Relaxed structures from a DFT study of these cases:
- bis(ethylcyclopentadienyl)ruthenium adsorbed on a full inhibitor layer of imidazole (bound by imidazole → C3H3N2* + ½ H2; 4.4 per nm²) on bare Ru(0001)
- the reaction Ru(EtCp)2 → C14H17Ru* + H* (by C-H scission; Ru(EtCp)2 = bis(ethylcyclopentadienyl)ruthenium) at a full inhibitor layer of imidazole (bound by imidazole → C3H3N2* + ½ H2; 4.4 per nm²) on bare Ru(0001)
- bis(ethylcyclopentadienyl)ruthenium adsorbed on a full inhibitor layer of imidazole (bound by imidazole → C3H3N2* + ½ H2; 4.4 per nm²), less one molecule per cell, on bare Ru(0001)
- the reaction Ru(EtCp)2 → C14H17Ru* + H* (by C-H scission; Ru(EtCp)2 = bis(ethylcyclopentadienyl)ruthenium) at a full inhibitor layer of imidazole (bound by imidazole → C3H3N2* + ½ H2; 4.4 per nm²), less one molecule per cell, on bare Ru(0001)

They can include metastable forms and reference structures, such as a clean host or a free molecule. Learned potentials proposed many of the starting structures, and made any amorphous part.

A slab (C18H18N12Ru100), relaxed in r2SCAN+rVV10 with the first 50 atoms held:
148
Lattice="13.485 0 0 -6.7425 11.6784 0 0 0 25" pbc="T T F"
Ru 0 1.557 6
Ru 2.697 1.557 6
Ru 5.394 1.557 6
Ru 8.091 1.557 6
Ru 10.788 1.557 6
Ru -1.349 3.893 6
Ru 1.348 3.893 6
Ru 4.045 3.893 6
Ru 6.742 3.893 6
Ru 9.439 3.893 6
Ru -2.697 6.229 6
Ru 0 6.229 6
Ru 2.697 6.229 6
Ru 5.394 6.229 6
Ru 8.091 6.229 6
Ru -4.046 8.564 6
Ru -1.349 8.564 6
Ru 1.348 8.564 6
Ru 4.045 8.564 6
Ru 6.742 8.564 6
Ru -5.394 10.9 6
Ru -2.697 10.9 6
Ru 0 10.9 6
Ru 2.697 10.9 6
Ru 5.394 10.9 6
Ru 1.348 0.779 8.126
Ru 4.045 0.779 8.126
Ru 6.742 0.779 8.126
Ru 9.439 0.779 8.126
Ru 12.136 0.779 8.126
Ru 0 3.114 8.126
Ru 2.697 3.114 8.126
Ru 5.394 3.114 8.126
Ru 8.091 3.114 8.126
Ru 10.788 3.114 8.126
Ru -1.349 5.45 8.126
Ru 1.348 5.45 8.126
Ru 4.045 5.45 8.126
Ru 6.742 5.45 8.126
Ru 9.439 5.45 8.126
Ru -2.697 7.786 8.126
Ru 0 7.786 8.126
Ru 2.697 7.786 8.126
Ru 5.394 7.786 8.126
Ru 8.091 7.786 8.126
Ru -4.046 10.121 8.126
Ru -1.349 10.121 8.126
Ru 1.348 10.121 8.126
Ru 4.045 10.121 8.126
Ru 6.742 10.121 8.126
Ru 0.001 1.547 10.249
Ru 2.696 1.561 10.235
Ru 5.396 1.564 10.248
Ru -2.689 6.232 10.246
Ru 8.092 6.224 10.247
Ru 1.373 8.575 10.233
Ru 6.754 8.563 10.233
Ru -5.383 10.901 10.248
Ru 8.094 1.556 10.256
Ru 10.784 1.558 10.25
Ru -1.354 3.889 10.257
Ru 1.347 3.888 10.251
Ru 4.038 3.893 10.257
Ru 6.747 3.894 10.253
Ru 9.433 3.871 10.26
Ru 0.003 6.218 10.252
Ru 2.704 6.236 10.272
Ru 5.397 6.235 10.268
Ru -4.034 8.563 10.25
Ru -1.348 8.573 10.256
Ru 4.044 8.562 10.262
Ru -2.69 10.902 10.25
Ru -0.005 10.904 10.255
Ru 2.703 10.906 10.255
Ru 5.393 10.896 10.252
Ru 1.343 0.768 12.26
Ru 4.034 0.808 12.303
Ru 6.783 0.774 12.276
Ru 9.445 0.794 12.295
Ru 12.108 0.783 12.293
Ru -0.045 3.062 12.304
Ru 5.367 3.105 12.306
Ru 10.769 3.057 12.288
Ru -1.371 5.441 12.281
Ru 1.374 5.434 12.317
Ru 9.496 5.425 12.291
Ru 4.053 5.481 12.284
Ru 6.784 5.461 12.321
Ru -2.67 7.745 12.317
Ru 0.045 7.79 12.264
Ru 8.087 7.79 12.267
Ru -4.016 10.116 12.332
Ru -1.36 10.098 12.326
Ru 4.054 10.13 12.334
Ru 6.801 10.128 12.296
Ru 1.349 10.173 12.316
Ru 2.666 3.123 12.353
Ru 8.093 3.103 12.398
Ru 2.652 7.782 12.355
Ru 5.42 7.8 12.361
H 9.077 5.97 14.115
H 0.337 7.666 14.125
C 1.373 8.161 14.227
C 5.691 4.597 14.332
N -2.587 7.075 14.32
N 1.353 9.584 14.289
N 3.887 0.529 14.425
N 0.167 3.054 14.429
N 5.582 3.227 14.422
C 0.197 4.425 14.351
N 1.446 4.982 14.424
C 6.377 8.513 14.435
N 4.43 9.731 14.422
N 6.738 9.872 14.42
C 5.531 10.53 14.369
C -1.701 11.465 14.395
C 1.519 2.695 14.458
C 6.913 2.807 14.512
C 2.316 3.864 14.468
C 7.767 3.926 14.532
N 6.957 5.092 14.452
H 4.829 5.24 14.528
C -3.345 5.932 14.48
C 4.961 8.415 14.461
C -3.272 9.956 14.481
N -1.863 10.115 14.459
C -3.859 11.233 14.451
H 6.008 0.231 14.605
H -0.691 5.006 14.599
H 5.469 11.595 14.602
H 1.82 1.73 14.829
H 7.082 7.764 14.783
H -4.874 11.455 14.751
H 7.154 1.822 14.881
H 3.288 3.935 14.934
H 4.376 7.64 14.934
H -3.704 9.056 14.886
H 8.742 3.983 15
C -1.808 7.133 15.428
C 1.883 9.911 15.447
C 1.896 7.78 15.521
N 10.397 5.284 15.63
H -1.119 7.945 15.598
H 2.091 10.932 15.733
H 1.999 6.769 15.884
C -2.127 6.03 16.219
N 2.199 8.846 16.238
H -1.71 5.761 17.178

A slab (C32H36N12Ru101), relaxed in r2SCAN+rVV10 with the first 50 atoms held:
181
Lattice="13.485 0 0 -6.7425 11.6784 0 0 0 30" pbc="T T F"
Ru 0 1.557 6
Ru 2.697 1.557 6
Ru 5.394 1.557 6
Ru 8.091 1.557 6
Ru 10.788 1.557 6
Ru -1.349 3.893 6
Ru 1.348 3.893 6
Ru 4.045 3.893 6
Ru 6.742 3.893 6
Ru 9.439 3.893 6
Ru -2.697 6.229 6
Ru 0 6.229 6
Ru 2.697 6.229 6
Ru 5.394 6.229 6
Ru 8.091 6.229 6
Ru -4.046 8.564 6
Ru -1.349 8.564 6
Ru 1.348 8.564 6
Ru 4.045 8.564 6
Ru 6.742 8.564 6
Ru -5.394 10.9 6
Ru -2.697 10.9 6
Ru 0 10.9 6
Ru 2.697 10.9 6
Ru 5.394 10.9 6
Ru 1.348 0.779 8.126
Ru 4.045 0.779 8.126
Ru 6.742 0.779 8.126
Ru 9.439 0.779 8.126
Ru 12.136 0.779 8.126
Ru 0 3.114 8.126
Ru 2.697 3.114 8.126
Ru 5.394 3.114 8.126
Ru 8.091 3.114 8.126
Ru 10.788 3.114 8.126
Ru -1.349 5.45 8.126
Ru 1.348 5.45 8.126
Ru 4.045 5.45 8.126
Ru 6.742 5.45 8.126
Ru 9.439 5.45 8.126
Ru -2.697 7.786 8.126
Ru 0 7.786 8.126
Ru 2.697 7.786 8.126
Ru 5.394 7.786 8.126
Ru 8.091 7.786 8.126
Ru -4.046 10.121 8.126
Ru -1.349 10.121 8.126
Ru 1.348 10.121 8.126
Ru 4.045 10.121 8.126
Ru 6.742 10.121 8.126
Ru 2.692 1.563 10.23
Ru 5.396 1.559 10.244
Ru 1.349 3.891 10.245
Ru 4.038 3.893 10.246
Ru 8.102 6.227 10.242
Ru -4.035 8.571 10.248
Ru 1.349 8.574 10.244
Ru 6.754 8.56 10.234
Ru -5.383 10.899 10.246
Ru 5.392 10.887 10.232
Ru -0.006 1.555 10.26
Ru 8.09 1.563 10.27
Ru 10.781 1.561 10.267
Ru -1.355 3.886 10.266
Ru 6.747 3.891 10.254
Ru 9.445 3.873 10.264
Ru -2.689 6.224 10.258
Ru 0 6.225 10.261
Ru 2.697 6.228 10.255
Ru 5.392 6.244 10.262
Ru -1.348 8.57 10.253
Ru 4.041 8.565 10.251
Ru -2.69 10.893 10.25
Ru -0.001 10.899 10.261
Ru 2.687 10.906 10.275
Ru 12.159 0.713 12.298
Ru 1.351 0.763 12.26
Ru 4.028 0.821 12.287
Ru 6.762 0.77 12.279
Ru 9.396 0.785 12.323
Ru 0.005 3.099 12.33
Ru 2.669 3.126 12.35
Ru 5.367 3.105 12.298
Ru 9.482 5.427 12.272
Ru -1.375 5.458 12.296
Ru 1.383 5.459 12.323
Ru 4.049 5.479 12.277
Ru 6.762 5.5 12.281
Ru -2.694 7.716 12.315
Ru 0.007 7.785 12.27
Ru 2.694 7.776 12.274
Ru 8.104 7.783 12.259
Ru -4.023 10.121 12.333
Ru -1.365 10.095 12.326
Ru 1.338 10.106 12.346
Ru 4.028 10.12 12.304
Ru 6.785 10.124 12.295
Ru 8.041 3.133 12.388
Ru 5.404 7.814 12.368
Ru 10.745 3.067 12.458
H 12.111 2.267 13.244
H 1.624 7.455 14.227
C 5.561 4.709 14.26
N -2.736 7.116 14.317
C 5.409 10.57 14.303
N 3.857 0.608 14.404
C 1.621 2.801 14.445
N 0.294 3.228 14.426
N 5.57 3.339 14.399
C 0.385 4.597 14.392
N 6.785 5.308 14.394
N 1.291 9.608 14.351
N 4.289 9.798 14.404
N 6.6 9.888 14.408
N -1.843 10.22 14.433
C -3.862 11.287 14.434
C -1.713 11.576 14.357
H 9.759 0.529 14.546
C 10.477 2.694 14.501
C 6.934 3.029 14.497
C 2.468 3.929 14.475
C 7.676 4.233 14.48
N 1.655 5.092 14.46
H 4.66 5.3 14.461
H 8.643 6.69 14.479
C 4.789 8.479 14.49
C 6.202 8.54 14.483
C -3.243 10.026 14.479
H 5.356 11.646 14.523
H 5.978 0.384 14.566
H -0.475 5.215 14.644
H -4.88 11.488 14.736
H 1.88 1.82 14.805
C 1.566 8.359 14.844
H 7.251 2.092 14.928
H 3.44 3.928 14.937
H 8.666 4.399 14.866
H 4.164 7.717 14.934
H 6.879 7.79 14.868
H -3.658 9.132 14.912
C 9.85 1.51 15.034
C -3.9 6.845 14.994
H -0.774 7.546 15.098
C -1.794 7.262 15.308
H 1.048 11.455 15.386
C 1.231 10.398 15.457
C 10.503 3.628 15.593
H -2.551 4.619 15.564
H 0.427 0.423 15.785
N 1.686 8.312 16.163
C 9.308 1.801 16.333
N -3.765 6.825 16.307
Ru 11.439 1.86 16.489
C -2.435 7.084 16.513
C -0.123 0.79 16.634
C 1.473 9.6 16.557
C 9.706 3.132 16.687
H 8.729 1.129 16.951
H 0.705 2.843 16.957
H 5.268 10.74 17.11
C 12.352 0.062 17.33
C 0.023 2.063 17.256
H 8.538 4.67 17.523
H -2.015 7.15 17.505
H 1.501 9.884 17.599
H -1.077 4.834 17.814
C 9.256 3.92 17.875
C -0.888 2.141 18.348
H 10.093 4.507 18.261
C 11.874 0.903 18.38
H 0.515 4.619 18.537
H 7.713 2.591 18.627
C -0.556 4.614 18.748
C 8.626 3.078 18.976
H 11.103 0.645 19.092
H 9.306 2.299 19.324
C -1.01 3.274 19.316
H -0.754 5.423 19.452
H 11.441 3.338 19.664
H 8.358 3.701 19.83
H -0.412 3.031 20.203
